Computed values

* MoNb$_{10}$ [C2/m, No. 12], neutral Nb vacancy defect ($\mathrm{Vac_{Nb}}$) (site 2 of 5), calculated in a cell of 33 atoms: HSE03 density of states within about 0.4 eV of the Fermi level 1.114 states/eV per atom
* Al$_4$As$_4$Ga$_3$N$_3$ [Imm2, No. 44], Si replacing As ($\mathrm{Si_{As}}$) (site 2 of 4), 25% Si doping: r²SCAN-L (remark: doubtful) density of states within about 0.4 eV of the Fermi level 0.159 states/eV per atom
* InMn$_7$Ti [Imm2, No. 44]: GGA-PBEsol (remark: doubtful) density of states within about 0.4 eV of the Fermi level 1.067 states/eV per atom, spin polarisation near the Fermi level 9.43 %, largest spin moment on one atom 2.773 μB
* RhSc$_6$Te$_2$ [P31m, No. 157], neutral antisite Rh on the Sc sublattice ($\mathrm{Rh_{Sc}}$) (14-fold site), calculated in a cell of 27 atoms: WC density of states within about 0.4 eV of the Fermi level 0.950 states/eV per atom
* Ba$_2$Pd$_4$Sb$_3$Sc [C222, No. 21], Rb replacing Ba ($\mathrm{Rb_{Ba}}$), 1 out of 6: r2SCAN meta-GGA density of states within about 0.4 eV of the Fermi level 0.534 states/eV per atom
* Al$_3$CoNi$_3$Pt [P4mm, No. 99], neutral Al vacancy defect ($\mathrm{Vac_{Al}}$) (site 1 of 3), calculated in a cell of 32 atoms: r2SCAN meta-GGA density of states within about 0.4 eV of the Fermi level 0.664 states/eV per atom
* L12 Ir$_3$Ta, Mn replacing Ir ($\mathrm{Mn_{Ir}}$), 1 out of 24: r2SCAN meta-GGA density of states within about 0.4 eV of the Fermi level 0.356 states/eV per atom, spin polarisation near the Fermi level -0.78 %, largest spin moment on one atom 3.454 μB
* LaPdGeN [P4/nmm]: r2SCAN meta-GGA density of states within about 0.4 eV of the Fermi level 0.362 states/eV per atom
* C15 Co$_2$Ti [Fd-3m, No. 227]: optB88-vdW density of states within about 0.4 eV of the Fermi level 1.422 states/eV per atom
* Al$_3$AuPt$_2$Zr$_3$ [P31m, No. 157]: r2SCAN meta-GGA density of states within about 0.4 eV of the Fermi level 0.484 states/eV per atom
* NbRu$_6$V$_2$Zn$_3$ [Immm, No. 71]: HSE03 density of states within about 0.4 eV of the Fermi level 0.685 states/eV per atom, energy of mixing from NbRu2Zn and VRu2Zn in the Fm-3m structure 4.744 meV/atom
* Ag7Cu2In3 [Pm], Cd substituting for In (12-fold site), 1 in 9: r2SCAN meta-GGA density of states within about 0.4 eV of the Fermi level 0.286 states/eV per atom
* Ba$_2$CuIr [R3m, No. 160], neutral Ir vacancy defect ($\mathrm{Vac_{Ir}}$), calculated in a cell of 28 atoms: GGA-PBEsol density of states within about 0.4 eV of the Fermi level 0.714 states/eV per atom
* NiPd$_2$Sc$_3$ [P4/mmm, No. 123]: r2SCAN meta-GGA density of states within about 0.4 eV of the Fermi level 0.641 states/eV per atom
* SrAu4CuGa2 [R-3m]: SOGGA density of states within about 0.4 eV of the Fermi level 0.350 states/eV per atom
* AlCNb$_2$ MAX phase, Ru replacing Al ($\mathrm{Ru_{Al}}$), 1 out of 8: r2SCAN meta-GGA density of states within about 0.4 eV of the Fermi level 0.422 states/eV per atom